First-principles data

[r²SCAN] Zr6NiTe2 (P-62m): unscreened plasma frequency ω_p from the r²SCAN functional = 2.82 eV, line resistivity at 8 nm linewidth and 300 K (square cross-section, r2SCAN) = 20.7 μΩ-cm, r2SCAN electron-phonon resistivity at 77 K in the Ziman approximation = 6.85 μΩ-cm, temperature coefficient of the phonon-limited resistivity at 300 K in r2SCAN = 0.361 % per K, r2SCAN Drude scattering time τ at 300 K = 13.9 fs, r2SCAN electrical resistivity anisotropy ratio (max/min) = 17.51
[r²SCAN] ScMgB (P-3m1): unscreened plasma frequency ω_p from the r²SCAN functional = 4.29 eV, line resistivity at 8 nm linewidth and 300 K (square cross-section, r2SCAN) = 24.7 μΩ-cm, r2SCAN electron-phonon resistivity at 77 K in the Ziman approximation = 1.41 μΩ-cm, temperature coefficient of the phonon-limited resistivity at 300 K in r2SCAN = 0.443 % per K, r2SCAN Drude scattering time τ at 300 K = 14.2 fs, r2SCAN electrical resistivity anisotropy ratio (max/min) = 2.18